the gas-phase abstraction Sc(Me-amd)Cp2 + H → Sc(CH3NC(CH2)NCH3)Cp2 + H2, Me-amd: N,N'-dimethylacetamidinate; ωB97X-D3(BJ); Hirshfeld charge on the Sc in the first product: 0.42 e; H-H distance (new bond in the second product): 0.76 Å; H-H Mayer bond order (new bond in the second product): 1.00